Computed values

vdW-DF-cx gives Sn1 Ti3 in Pm-3m, no. 221 (-0.5% uniaxial strain along [111]) (remark: doubtful) an average band velocity magnitude at E_F of 1.903 10⁵ m/s.
r2SCAN meta-GGA gives In in Cmcm, no. 63 (remark: doubtful) an average band velocity magnitude at E_F of 13.96 10⁵ m/s.
HSE06 hybrid DFT predicts that Pd1 Ru1 Sc2 in P4/mmm, no. 123 has an average band velocity magnitude at E_F of 7.027 10⁵ m/s, a G_VRH of 65.40 GPa, a polycrystalline Young's modulus (Hill) of 169.0 GPa, a C11 of 253.8 GPa, a C12 of 81.94 GPa and a C13 of 79.54 GPa.
DFT (PBEsol) gives Au1 Cu1 In2 in Amm2, no. 38 (remark: doubtful) an average band velocity magnitude at E_F of 10.13 10⁵ m/s.
HSE06 hybrid DFT gives Sn2CuIn in P4/mmm (on the lattice of Ag2CuIn) (remark: doubtful) an average band velocity magnitude at E_F of 11.03 10⁵ m/s.
DFT (PBEsol) gives BaSrPdZn in R3m (remark: doubtful) an average band velocity magnitude at E_F of 3.164 10⁵ m/s and a ρ_0 × λ (∥ c) of 34.03 10⁻¹⁶ Ω m².
MS-B86bl predicts that Ca1 Sb1 Sn2 in P4/mmm, no. 123 (-4.5% biaxial strain in the (001) plane) (remark: doubtful) has an average band velocity magnitude at E_F of 8.396 10⁵ m/s and a strain energy of 29.37 meV per atom.
r2SCAN meta-GGA predicts that Ag1 In2 Pt1 in P4/mmm, no. 123 (remark: doubtful) has an average band velocity magnitude at E_F of 8.874 10⁵ m/s.